Simulation summary

## PtCaO3 (No. 63)
revPBE results
energy of formation: -1.42 eV/atom